First-principles data

1. Ti4SiC2As [P-6m2, hexagonal], neutral Si self-interstitial (Si_i), 32-atom supercell, referenced to the pure elements: DFT-PBEsol ΔEf 0.76 eV
2. (010) Zr2Ta3Ge4 surface [P2_1/c, monoclinic], 3.5 Å slab: DFT-PBEsol work function φ 4.20 eV